Relaxed structures from a DFT study of the reaction SiH(NMe2)3 → SiH(NMe2)2* + NMe2* (dissociative adsorption) on bare anatase TiO2(101)

They can include metastable forms, forms that only their symmetry keeps from distorting, and reference structures, such as a clean host or a free molecule. Many lattices were held, and may come from another functional. Learned potentials proposed many of the starting structures, and made any amorphous part.

A slab (6 C, 19 H, 3 N, 96 O, 1 Si and 48 Ti atoms), relaxed in r2SCAN+rVV10 with the first 36 atoms held:
173
Lattice="11.3252 0 0 0 10.2475 0 0 0 32.5" pbc="T T F"
O 3.773 1.525 6
O 7.548 1.525 6
O 11.323 1.525 6
O 1.885 6.649 6
O 5.661 6.649 6
O 9.436 6.649 6
O 1.886 3.627 6.66
O 5.661 3.627 6.66
O 9.436 3.627 6.66
O 3.773 8.751 6.66
O 7.548 8.751 6.66
O 11.323 8.751 6.66
Ti 3.774 3.12 6.878
Ti 7.549 3.12 6.878
Ti 11.324 3.12 6.878
Ti 1.886 8.243 6.878
Ti 5.661 8.243 6.878
Ti 9.436 8.243 6.878
Ti 3.773 0.345 7.408
Ti 7.548 0.345 7.408
Ti 11.323 0.345 7.408
O 3.773 5.083 7.402
O 7.548 5.083 7.402
O 11.323 5.083 7.402
Ti 1.885 5.469 7.408
Ti 5.66 5.469 7.408
Ti 9.435 5.469 7.408
O 1.886 10.207 7.402
O 5.661 10.207 7.402
O 9.436 10.207 7.402
O 3.773 2.171 8.378
O 7.549 2.171 8.378
O 11.324 2.171 8.378
O 1.886 7.295 8.378
O 5.661 7.295 8.378
O 9.436 7.295 8.378
O 7.548 10.164 9.449
O 1.886 5.035 9.459
O 5.66 5.038 9.451
O 9.438 5.038 9.451
O 3.773 10.165 9.451
O 11.323 10.164 9.45
Ti 0 1.67 10.321
Ti 3.773 1.67 10.32
Ti 7.549 1.67 10.32
Ti 1.884 6.777 10.316
Ti 5.659 6.794 10.321
Ti 9.436 6.794 10.321
O 1.887 2.069 10.372
O 5.661 2.07 10.37
O 9.436 2.07 10.369
O 3.771 7.19 10.372
O 7.548 7.192 10.369
O 11.324 7.19 10.372
O -0.001 3.562 10.949
O 3.774 3.563 10.95
O 7.549 3.564 10.947
O 1.885 8.687 10.94
O 5.659 8.687 10.94
O 9.436 8.687 10.94
Ti 1.886 3.939 11.021
Ti 9.437 3.95 10.991
Ti 5.661 3.951 10.99
Ti 0.002 9.073 10.988
Ti 3.767 9.071 10.988
Ti 7.548 9.072 10.987
O 0.003 0.611 11.843
O 3.77 0.611 11.844
O 7.549 0.609 11.841
O 1.882 5.727 11.849
O 5.659 5.734 11.843
O 9.432 5.733 11.843
O 1.888 3.516 12.988
O 5.658 3.531 12.96
O 9.445 3.528 12.96
O 3.772 8.656 12.955
O 7.546 8.654 12.955
O 11.32 8.658 12.955
Ti 0.002 0.196 13.809
Ti 3.771 0.197 13.804
Ti 7.551 0.193 13.807
Ti 1.88 5.286 13.803
Ti 5.655 5.318 13.811
Ti 9.431 5.316 13.81
O 1.888 0.581 13.872
O 5.66 0.581 13.856
O 9.438 0.579 13.857
O 3.767 5.697 13.856
O 7.544 5.7 13.858
O 11.32 5.696 13.861
O 7.551 2.073 14.424
O 1.882 7.194 14.42
O 5.655 7.194 14.429
O 9.432 7.194 14.429
O 0 2.066 14.462
O 3.775 2.064 14.465
Ti 5.662 2.473 14.479
Ti 9.437 2.472 14.484
Ti 0.003 7.59 14.47
Ti 3.759 7.587 14.469
Ti 7.544 7.596 14.477
Ti 1.887 2.449 14.579
O 9.422 4.228 15.35
O 3.764 9.348 15.344
O 0.009 9.353 15.346
O 7.547 9.352 15.343
O 1.88 4.236 15.364
O 5.648 4.234 15.352
O 5.701 1.994 16.421
O 9.43 1.982 16.432
O -0.001 7.113 16.413
O 3.762 7.108 16.42
O 7.541 7.106 16.427
O 1.889 1.986 16.511
Ti 3.766 8.96 17.35
Ti 1.866 3.809 17.371
Ti 5.643 3.824 17.387
Ti 9.421 3.82 17.386
O 3.764 4.213 17.404
O 7.533 4.211 17.387
O 11.303 4.217 17.377
Ti 7.552 8.934 17.387
Ti 11.321 8.952 17.367
O 5.667 9.327 17.376
O 9.434 9.339 17.362
O 1.88 9.351 17.43
Ti 5.682 1.036 17.906
Ti 9.434 1.042 17.933
Ti 3.754 6.175 17.928
Ti 7.536 6.161 17.927
Ti 11.312 6.165 17.909
O 3.798 0.556 18.087
Ti 1.893 1.028 18.139
O 1.868 5.683 18.145
O 7.554 0.522 18.176
O 11.306 0.529 18.196
O 5.649 5.661 18.164
O 9.42 5.657 18.153
O 5.646 2.632 18.8
O 9.412 2.647 18.802
O 1.835 2.734 18.835
O 3.769 7.787 18.789
O 7.552 7.766 18.802
O 11.281 7.767 18.781
H 1.854 8.758 20.118
H 3.712 3.157 20.212
N 2.124 0.585 20.451
H 3.063 4.763 20.542
H 0.367 9.627 20.524
H 3.952 9.774 20.479
H 11.306 2.084 20.594
H 4.128 1.289 20.653
C 1.432 9.548 20.742
C 3.521 0.427 20.924
C 3.351 3.803 21.006
Si 1.233 1.892 21.35
N 2.233 3.233 21.729
H 4.183 4.01 21.694
H 1.556 9.271 21.797
H 3.546 0.309 22.015
H 10.083 0.872 22.17
H 1.445 5.127 22.255
C 1.741 4.178 22.725
N 0.688 1.3 22.868
C 10.716 0.682 23.041
H 10.79 9.838 23.177
H 0.879 3.772 23.256
H 2.525 4.404 23.462
H 10.205 1.09 23.925
H 2.498 1.654 23.86
C 1.551 1.134 24.018
H 1.768 0.073 24.223
H 1.082 1.549 24.923

A slab (6 C, 19 H, 3 N, 96 O, 1 Si and 48 Ti atoms), relaxed in r2SCAN+rVV10 with the first 36 atoms held:
173
Lattice="11.3252 0 0 0 10.2475 0 0 0 32.5" pbc="T T F"
O 3.773 1.525 6
O 7.548 1.525 6
O 11.323 1.525 6
O 1.885 6.649 6
O 5.661 6.649 6
O 9.436 6.649 6
O 1.886 3.627 6.66
O 5.661 3.627 6.66
O 9.436 3.627 6.66
O 3.773 8.751 6.66
O 7.548 8.751 6.66
O 11.323 8.751 6.66
Ti 3.774 3.12 6.878
Ti 7.549 3.12 6.878
Ti 11.324 3.12 6.878
Ti 1.886 8.243 6.878
Ti 5.661 8.243 6.878
Ti 9.436 8.243 6.878
Ti 3.773 0.345 7.408
Ti 7.548 0.345 7.408
Ti 11.323 0.345 7.408
O 3.773 5.083 7.402
O 7.548 5.083 7.402
O 11.323 5.083 7.402
Ti 1.885 5.469 7.408
Ti 5.66 5.469 7.408
Ti 9.435 5.469 7.408
O 1.886 10.207 7.402
O 5.661 10.207 7.402
O 9.436 10.207 7.402
O 3.773 2.171 8.378
O 7.549 2.171 8.378
O 11.324 2.171 8.378
O 1.886 7.295 8.378
O 5.661 7.295 8.378
O 9.436 7.295 8.378
O 5.658 5.041 9.45
O 9.438 5.041 9.449
O 7.547 10.164 9.448
O 1.887 5.035 9.466
O 3.772 10.165 9.457
O 11.323 10.164 9.457
Ti 3.773 1.669 10.321
Ti 7.547 1.672 10.32
Ti 11.324 1.665 10.322
Ti 1.883 6.775 10.305
Ti 5.657 6.798 10.319
Ti 9.436 6.798 10.318
O 1.885 2.07 10.374
O 5.659 2.071 10.371
O 9.436 2.069 10.37
O 0 7.193 10.373
O 3.767 7.193 10.374
O 7.547 7.195 10.367
O 0 3.563 10.947
O 7.548 3.565 10.945
O 1.884 8.688 10.945
O 5.657 8.689 10.943
O 9.437 8.689 10.945
O 3.771 3.563 10.952
Ti 1.884 3.928 11.04
Ti 9.438 3.949 10.988
Ti 5.659 3.952 10.99
Ti 0.004 9.072 11.004
Ti 3.764 9.072 11
Ti 7.547 9.073 10.988
O 7.545 0.611 11.838
O 1.877 5.732 11.85
O 5.658 5.74 11.838
O 9.434 5.737 11.84
O 0.012 0.616 11.852
O 3.758 0.618 11.851
O 9.456 3.536 12.95
O 1.883 3.525 13.014
O 5.647 3.543 12.956
O 3.769 8.669 12.967
O 7.546 8.661 12.956
O 11.322 8.663 12.972
Ti 3.77 0.207 13.811
Ti 7.545 0.202 13.805
Ti 11.322 0.199 13.818
Ti 1.879 5.303 13.764
Ti 5.653 5.337 13.804
Ti 9.431 5.333 13.798
O 3.764 5.718 13.849
O 7.542 5.717 13.847
O 1.884 0.597 13.91
O 5.653 0.592 13.857
O 9.438 0.586 13.853
O 11.321 5.705 13.871
O 7.547 2.086 14.396
O 1.879 7.207 14.431
O 5.654 7.206 14.438
O 9.434 7.201 14.438
O 0 2.074 14.488
O 3.771 2.074 14.489
Ti 5.658 2.487 14.478
Ti 9.432 2.478 14.472
Ti 0.004 7.597 14.505
Ti 3.755 7.596 14.492
Ti 7.543 7.607 14.482
Ti 1.883 2.433 14.65
O 9.402 4.236 15.329
O 5.641 4.254 15.341
O 7.541 9.369 15.341
O 1.9 4.283 15.372
O 0.002 9.364 15.358
O 3.755 9.366 15.353
O 5.736 2.024 16.411
O 9.405 1.988 16.415
O 3.76 7.135 16.434
O 7.548 7.124 16.43
O 0.002 7.132 16.452
O 1.891 2.096 16.602
Ti 1.882 3.864 17.245
Ti 9.438 3.849 17.344
O 11.308 4.27 17.282
O 9.427 9.354 17.348
Ti 5.657 3.848 17.368
O 3.763 4.23 17.401
O 7.54 4.233 17.367
Ti 7.549 8.948 17.392
Ti 11.299 8.95 17.382
Ti 3.77 9.018 17.358
O 5.671 9.345 17.374
O 1.853 9.41 17.462
Ti 5.67 1.065 17.901
Ti 9.408 1.064 17.928
Ti 7.544 6.174 17.927
O 3.816 0.617 18.02
Ti 3.763 6.217 17.954
Ti 11.323 6.168 17.972
O 1.888 5.716 18.141
O 7.556 0.535 18.195
O 5.659 5.681 18.157
O 9.42 5.662 18.163
O 11.262 0.534 18.257
Ti 1.823 0.929 18.374
O 5.651 2.668 18.788
O 9.457 2.686 18.769
O 3.778 7.838 18.793
O 7.554 7.78 18.805
O 11.262 7.789 18.81
O 1.654 2.914 19.027
H 3.87 3.984 19.812
H 0.136 4.791 19.842
N 2.189 0.367 20.153
H 3.812 1.685 20.42
Si 1.039 3.703 20.357
H 3.798 5.667 20.46
H 0.518 9.37 20.455
H 2.081 8.55 20.561
H 4.198 10.207 20.634
C 3.678 4.588 20.697
C 3.43 0.736 20.799
C 1.547 9.482 20.794
H 9.613 3.99 20.872
N 2.374 4.302 21.242
N 0.003 2.916 21.45
H 4.469 4.356 21.423
H 9.282 2.375 21.496
C 9.926 3.256 21.614
H 3.294 0.829 21.885
H 1.547 9.618 21.884
H 1.545 1.851 22.39
H 2.212 6.104 22.352
H 11.279 1.066 22.461
C 0.475 2.031 22.494
C 2.125 5.014 22.485
H 9.753 3.672 22.619
H 1.12 4.797 22.855
H 2.847 4.712 23.255
H 0.298 2.47 23.488

A slab (6 C, 19 H, 3 N, 96 O, 1 Si and 48 Ti atoms), relaxed in r2SCAN+rVV10 with the first 36 atoms held:
173
Lattice="11.3252 0 0 0 10.2475 0 0 0 32.5" pbc="T T F"
O 3.773 1.525 6
O 7.548 1.525 6
O 11.323 1.525 6
O 1.885 6.649 6
O 5.661 6.649 6
O 9.436 6.649 6
O 1.886 3.627 6.66
O 5.661 3.627 6.66
O 9.436 3.627 6.66
O 3.773 8.751 6.66
O 7.548 8.751 6.66
O 11.323 8.751 6.66
Ti 3.774 3.12 6.878
Ti 7.549 3.12 6.878
Ti 11.324 3.12 6.878
Ti 1.886 8.243 6.878
Ti 5.661 8.243 6.878
Ti 9.436 8.243 6.878
Ti 3.773 0.345 7.408
Ti 7.548 0.345 7.408
Ti 11.323 0.345 7.408
O 3.773 5.083 7.402
O 7.548 5.083 7.402
O 11.323 5.083 7.402
Ti 1.885 5.469 7.408
Ti 5.66 5.469 7.408
Ti 9.435 5.469 7.408
O 1.886 10.207 7.402
O 5.661 10.207 7.402
O 9.436 10.207 7.402
O 3.773 2.171 8.378
O 7.549 2.171 8.378
O 11.324 2.171 8.378
O 1.886 7.295 8.378
O 5.661 7.295 8.378
O 9.436 7.295 8.378
O 9.436 5.039 9.449
O 1.886 5.04 9.451
O 5.661 5.04 9.45
O 0 10.161 9.451
O 3.774 10.159 9.456
O 7.547 10.162 9.451
Ti -0.001 1.668 10.322
Ti 3.773 1.661 10.322
Ti 7.548 1.668 10.321
Ti 1.887 6.792 10.321
Ti 5.66 6.792 10.322
Ti 9.436 6.793 10.322
O 1.886 2.067 10.37
O 5.66 2.066 10.37
O 9.436 2.067 10.368
O 3.773 7.192 10.371
O 7.548 7.193 10.368
O 11.324 7.192 10.369
O 3.773 3.562 10.939
O 7.548 3.563 10.938
O 11.324 3.563 10.94
O 1.886 8.686 10.947
O 5.66 8.686 10.949
O 9.436 8.687 10.945
Ti 1.888 3.948 10.989
Ti 5.659 3.948 10.988
Ti 9.436 3.949 10.985
Ti -0.001 9.072 10.989
Ti 3.773 9.071 11.004
Ti 7.547 9.073 10.99
O 3.772 0.603 11.848
O 7.549 0.606 11.844
O 11.322 0.606 11.843
O 1.889 5.732 11.845
O 5.658 5.731 11.844
O 9.435 5.729 11.841
O 1.887 3.525 12.954
O 5.658 3.526 12.954
O 9.434 3.524 12.956
O 0.003 8.647 12.96
O 3.771 8.641 12.981
O 7.547 8.648 12.959
Ti 3.772 0.167 13.819
Ti 7.546 0.185 13.812
Ti 11.322 0.183 13.81
Ti 1.888 5.312 13.811
Ti 5.66 5.31 13.809
Ti 9.436 5.308 13.809
O 1.886 0.565 13.861
O 5.659 0.566 13.859
O 9.435 0.568 13.861
O -0.001 5.698 13.853
O 3.773 5.695 13.871
O 7.548 5.695 13.857
O 3.772 2.065 14.423
O 7.547 2.064 14.43
O 11.323 2.064 14.429
O 5.662 7.185 14.446
O 9.435 7.19 14.426
Ti 1.887 2.46 14.471
Ti 5.654 2.462 14.473
Ti 9.434 2.466 14.478
O 1.887 7.182 14.463
Ti 3.775 7.582 14.531
Ti 7.548 7.59 14.481
Ti 11.322 7.587 14.484
O 1.879 4.214 15.342
O 5.664 4.214 15.344
O 9.44 4.219 15.346
O 11.324 9.345 15.35
O 3.773 9.347 15.368
O 7.542 9.343 15.352
O 1.891 1.969 16.422
O 5.65 1.963 16.419
O 9.434 1.97 16.429
O 7.561 7.095 16.426
O 11.291 7.097 16.428
O 3.796 7.099 16.477
Ti 1.887 3.812 17.368
Ti 5.663 3.808 17.376
Ti 9.436 3.795 17.391
O 3.777 4.197 17.371
O 7.554 4.19 17.366
O 11.317 4.189 17.382
Ti 3.767 8.906 17.411
Ti 7.545 8.925 17.391
Ti 11.32 8.931 17.385
O 1.884 9.319 17.392
O 5.657 9.308 17.411
O 9.432 9.321 17.383
Ti 1.888 1.03 17.924
Ti 5.654 1.025 17.921
Ti 9.432 1.022 17.927
Ti 7.557 6.144 17.921
Ti 11.313 6.147 17.927
Ti 3.776 6.127 18.017
O 5.682 5.642 18.147
O 1.872 5.657 18.084
O 3.77 0.525 18.171
O 7.544 0.518 18.156
O 11.322 0.523 18.154
O 9.433 5.631 18.173
O 1.88 2.637 18.793
O 5.676 2.632 18.788
O 9.431 2.622 18.806
O 7.562 7.746 18.8
O 3.743 7.765 18.845
O 11.314 7.76 18.794
H 3.707 5.193 19.892
H 0.34 5.427 20.47
H 1.529 6.762 20.466
H 5.672 7.747 20.598
H 3.242 2.598 20.812
H 6.174 6.088 20.954
H 4.899 2.034 21.066
C 1.02 6.036 21.102
Si 3.625 5.24 21.421
C 5.716 6.985 21.386
C 4.051 2.538 21.546
H 3.55 8.597 21.67
N 1.965 5.2 21.799
H 0.378 6.594 21.798
N 4.398 6.672 21.913
N 4.427 3.863 22.003
H 0.708 3.533 22.137
H 6.381 7.346 22.183
H 3.712 1.913 22.386
H 6.475 3.506 22.377
C 3.706 7.829 22.443
C 1.348 4.237 22.689
H 2.734 7.537 22.845
C 5.572 3.872 22.888
H 2.113 3.668 23.219
H 5.761 4.883 23.253
H 4.288 8.284 23.256
H 0.722 4.746 23.435
H 5.396 3.222 23.757

A slab (6 C, 19 H, 3 N, 96 O, 1 Si and 48 Ti atoms), relaxed in r2SCAN+rVV10 with the first 36 atoms held:
173
Lattice="11.3252 0 0 0 10.2475 0 0 0 32.5" pbc="T T F"
O 3.773 1.525 6
O 7.548 1.525 6
O 11.323 1.525 6
O 1.885 6.649 6
O 5.661 6.649 6
O 9.436 6.649 6
O 1.886 3.627 6.66
O 5.661 3.627 6.66
O 9.436 3.627 6.66
O 3.773 8.751 6.66
O 7.548 8.751 6.66
O 11.323 8.751 6.66
Ti 3.774 3.12 6.878
Ti 7.549 3.12 6.878
Ti 11.324 3.12 6.878
Ti 1.886 8.243 6.878
Ti 5.661 8.243 6.878
Ti 9.436 8.243 6.878
Ti 3.773 0.345 7.408
Ti 7.548 0.345 7.408
Ti 11.323 0.345 7.408
O 3.773 5.083 7.402
O 7.548 5.083 7.402
O 11.323 5.083 7.402
Ti 1.885 5.469 7.408
Ti 5.66 5.469 7.408
Ti 9.435 5.469 7.408
O 1.886 10.207 7.402
O 5.661 10.207 7.402
O 9.436 10.207 7.402
O 3.773 2.171 8.378
O 7.549 2.171 8.378
O 11.324 2.171 8.378
O 1.886 7.295 8.378
O 5.661 7.295 8.378
O 9.436 7.295 8.378
O 5.661 5.04 9.45
O 1.886 5.041 9.451
O 9.436 5.041 9.45
O 3.773 10.162 9.452
O 7.549 10.162 9.452
O 11.323 10.16 9.456
Ti -0.001 1.661 10.322
Ti 3.774 1.668 10.321
Ti 7.549 1.668 10.322
Ti 1.885 6.794 10.321
Ti 5.661 6.794 10.321
Ti 9.437 6.794 10.321
O 1.886 2.067 10.371
O 5.661 2.068 10.369
O 9.437 2.067 10.371
O 3.773 7.193 10.37
O 7.549 7.194 10.369
O 11.324 7.194 10.371
O 3.773 3.564 10.94
O 7.549 3.564 10.94
O 11.324 3.563 10.939
O 1.885 8.687 10.949
O 5.661 8.687 10.948
Ti 1.884 3.948 10.988
Ti 5.661 3.949 10.987
Ti 9.438 3.948 10.987
O 9.436 8.687 10.95
Ti 3.773 9.073 10.993
Ti 7.548 9.074 10.992
Ti 11.323 9.072 11.004
O 0 0.604 11.848
O 3.775 0.607 11.844
O 7.547 0.608 11.844
O 1.882 5.733 11.844
O 5.662 5.731 11.842
O 9.438 5.733 11.843
O 1.885 3.528 12.954
O 5.661 3.528 12.956
O 9.437 3.529 12.953
O 0 8.642 12.98
O 3.769 8.649 12.964
O 7.551 8.651 12.964
Ti 3.774 0.185 13.811
Ti 7.548 0.187 13.815
Ti 11.324 0.171 13.819
Ti 1.884 5.316 13.808
Ti 5.662 5.313 13.809
Ti 9.437 5.315 13.807
O 1.886 0.568 13.861
O 5.661 0.57 13.862
O 9.437 0.57 13.857
O 3.772 5.701 13.855
O 7.549 5.701 13.858
O 11.323 5.699 13.87
O -0.001 2.067 14.424
O 3.774 2.066 14.431
O 7.548 2.067 14.43
O 5.662 7.192 14.433
Ti 1.883 2.464 14.472
Ti 5.66 2.469 14.478
Ti 9.439 2.463 14.47
O 1.885 7.185 14.46
O 9.436 7.187 14.453
Ti 3.774 7.588 14.491
Ti 7.549 7.593 14.488
Ti 11.322 7.586 14.53
O 1.891 4.218 15.341
O 5.657 4.223 15.345
O 9.431 4.219 15.341
O 3.772 9.349 15.353
O 7.553 9.349 15.356
O 11.321 9.35 15.367
O 1.877 1.974 16.423
O 5.662 1.976 16.43
O 9.445 1.969 16.414
O 3.794 7.098 16.434
O 7.533 7.104 16.435
O 11.314 7.101 16.479
Ti 1.882 3.817 17.364
Ti 5.657 3.806 17.389
Ti 9.431 3.817 17.366
O 3.777 4.2 17.378
O 7.541 4.2 17.368
O 11.321 4.204 17.367
Ti 0.001 8.914 17.414
Ti 3.771 8.94 17.385
Ti 7.549 8.93 17.401
O 1.883 9.328 17.393
O 5.662 9.326 17.393
O 9.437 9.316 17.406
Ti 1.879 1.039 17.927
Ti 5.662 1.031 17.929
Ti 9.439 1.032 17.916
Ti 3.777 6.154 17.941
Ti 7.541 6.15 17.929
Ti 0.002 6.134 18.013
O 9.419 5.648 18.145
O 1.898 5.655 18.113
O 3.771 0.532 18.157
O 7.549 0.526 18.157
O 11.321 0.532 18.17
O 5.662 5.642 18.171
O 1.89 2.647 18.793
O 5.656 2.633 18.805
O 9.414 2.64 18.779
O 0.016 7.77 18.843
O 3.767 7.776 18.796
O 7.548 7.751 18.811
H 0.001 5.149 19.932
H 3.859 5.938 20.301
H 3.126 4.297 20.424
H 9.79 6.897 20.566
H 11.306 1.759 20.798
H 10.128 3.051 21.035
C 3.327 5.229 20.96
H 2.693 7.841 21.177
Si 0.57 5.101 21.341
C 10.972 2.538 21.499
N 2.112 5.829 21.463
C 9.758 6.896 21.655
H 2.371 2.153 21.752
N 0.714 3.471 21.801
H 4.049 5.01 21.761
H 8.729 6.668 21.968
C 2.304 7.181 21.963
H 9.987 7.92 21.991
N 10.682 5.925 22.205
H 1.355 7.586 22.317
H 10.616 2.044 22.415
C 1.85 2.842 22.435
H 2.564 3.587 22.785
H 3.017 7.19 22.801
H 1.519 2.259 23.307
C 10.63 5.829 23.65
H 11.304 5.043 24.001
H 9.614 5.579 23.986
H 10.919 6.773 24.137

A slab (6 C, 19 H, 3 N, 96 O, 1 Si and 48 Ti atoms), relaxed in r2SCAN+rVV10 with the first 36 atoms held:
173
Lattice="11.3252 0 0 0 10.2475 0 0 0 32.5" pbc="T T F"
O 3.773 1.525 6
O 7.548 1.525 6
O 11.323 1.525 6
O 1.885 6.649 6
O 5.661 6.649 6
O 9.436 6.649 6
O 1.886 3.627 6.66
O 5.661 3.627 6.66
O 9.436 3.627 6.66
O 3.773 8.751 6.66
O 7.548 8.751 6.66
O 11.323 8.751 6.66
Ti 3.774 3.12 6.878
Ti 7.549 3.12 6.878
Ti 11.324 3.12 6.878
Ti 1.886 8.243 6.878
Ti 5.661 8.243 6.878
Ti 9.436 8.243 6.878
Ti 3.773 0.345 7.408
Ti 7.548 0.345 7.408
Ti 11.323 0.345 7.408
O 3.773 5.083 7.402
O 7.548 5.083 7.402
O 11.323 5.083 7.402
Ti 1.885 5.469 7.408
Ti 5.66 5.469 7.408
Ti 9.435 5.469 7.408
O 1.886 10.207 7.402
O 5.661 10.207 7.402
O 9.436 10.207 7.402
O 3.773 2.171 8.378
O 7.549 2.171 8.378
O 11.324 2.171 8.378
O 1.886 7.295 8.378
O 5.661 7.295 8.378
O 9.436 7.295 8.378
O 1.886 5.037 9.454
O 5.661 5.038 9.453
O 9.436 5.037 9.454
O -0.001 10.164 9.451
O 3.774 10.163 9.451
O 7.548 10.164 9.452
Ti 3.774 1.67 10.321
Ti 7.549 1.669 10.322
Ti 11.323 1.67 10.321
Ti 1.888 6.787 10.32
Ti 5.662 6.791 10.323
Ti 9.437 6.79 10.323
O 1.886 2.069 10.37
O 5.662 2.07 10.37
O 9.436 2.07 10.37
O 0 7.191 10.371
O 3.774 7.191 10.371
O 7.549 7.192 10.37
O 3.774 3.563 10.949
O 11.323 3.563 10.949
O 1.887 8.687 10.941
O 5.662 8.687 10.943
O 9.436 8.687 10.941
O 7.549 3.563 10.95
Ti 1.886 3.946 11.001
Ti 5.661 3.95 10.995
Ti 9.436 3.95 10.996
Ti 0 9.071 10.987
Ti 3.773 9.073 10.989
Ti 7.549 9.072 10.99
O 3.773 0.609 11.843
O 7.55 0.608 11.845
O 11.323 0.61 11.844
O 1.889 5.729 11.845
O 5.663 5.732 11.846
O 9.435 5.731 11.846
O 1.884 3.52 12.971
O 5.659 3.527 12.966
O 9.438 3.525 12.971
O -0.001 8.652 12.953
O 3.776 8.653 12.959
O 7.55 8.651 12.96
Ti 3.773 0.19 13.811
Ti 7.547 0.19 13.812
Ti 11.322 0.193 13.805
Ti 1.891 5.301 13.809
Ti 5.665 5.311 13.817
Ti 9.437 5.306 13.819
O 1.885 0.577 13.861
O 5.661 0.575 13.862
O 9.437 0.577 13.864
O 0.001 5.694 13.855
O 3.776 5.695 13.863
O 7.551 5.696 13.863
O 3.775 2.066 14.445
O 7.547 2.068 14.438
O 1.889 7.19 14.429
O 5.664 7.191 14.436
O 9.437 7.191 14.433
O 11.322 2.063 14.461
Ti 1.885 2.459 14.515
Ti 5.66 2.47 14.491
Ti 9.433 2.468 14.501
Ti 0.002 7.584 14.468
Ti 3.773 7.591 14.48
Ti 7.551 7.594 14.484
O -0.001 9.342 15.339
O 3.772 9.348 15.348
O 1.887 4.228 15.354
O 5.67 4.225 15.358
O 9.441 4.228 15.362
O 7.55 9.346 15.35
O 5.666 1.978 16.44
O 9.401 1.984 16.449
O 0.001 7.096 16.415
O 3.777 7.101 16.427
O 7.551 7.097 16.435
O 1.903 1.974 16.454
Ti 0.002 8.945 17.35
Ti 1.897 3.806 17.378
Ti 5.667 3.809 17.403
Ti 9.446 3.807 17.409
O 0.003 4.199 17.398
O 3.784 4.208 17.385
O 7.554 4.199 17.407
Ti 3.773 8.937 17.384
Ti 7.547 8.93 17.394
O 1.889 9.332 17.382
O 5.661 9.324 17.377
O 9.429 9.321 17.383
Ti 5.66 1.029 17.938
Ti 9.428 1.027 17.949
Ti 0.008 6.163 17.922
Ti 3.778 6.159 17.927
Ti 7.555 6.155 17.936
Ti 1.886 1.027 17.995
O 11.31 0.546 18.07
O 3.783 0.518 18.176
O 7.539 0.518 18.176
O 1.893 5.658 18.152
O 5.667 5.651 18.168
O 9.444 5.653 18.168
O 5.656 2.633 18.815
O 9.453 2.634 18.824
O 1.917 2.668 18.801
O 0.013 7.771 18.78
O 3.777 7.763 18.8
O 7.551 7.759 18.811
H 1.568 0.39 20.024
H 9.255 0.125 20.286
H 10.708 9.322 20.332
H 1.454 4.288 20.65
H 11.275 3.373 20.814
H 3.311 9.354 20.756
C 10.07 9.974 20.929
H 3.548 3.256 21.301
C 0.861 3.671 21.338
Si 1.191 0.896 21.407
N 10.818 0.794 21.545
H 9.557 9.349 21.675
H 9.25 2.183 21.815
N 1.621 2.507 21.764
C 3.256 9.311 21.845
C 2.98 2.842 22.148
H 3.206 8.251 22.128
H 0.586 4.298 22.199
H 4.194 9.72 22.255
N 2.093 10.027 22.329
C 9.996 1.628 22.402
H 3.505 1.953 22.507
H 10.609 2.346 22.947
H 2.981 3.587 22.954
H 9.456 1.012 23.135
C 1.915 9.955 23.764
H 0.994 0.218 24.059
H 1.842 8.91 24.096
H 2.75 0.174 24.311
